{"compound": "magnesium-doped 3C-SiC (F-43m) with [Mg_C] = 7.6×10²⁰ cm⁻³ (1.56% of that sublattice)", "system": "periodically repeated neutral impurity with 3m point symmetry, at the pure host's r2SCAN lattice constants", "method": "r2SCAN", "remark": "not checked against measurements; another form is close in energy, and other methods may prefer it", "fractional lattice constant change divided by dopant number density [Å^3]": 3.83, "calculated band gap change due to dopant-induced lattice strain alone [eV]": 0.006}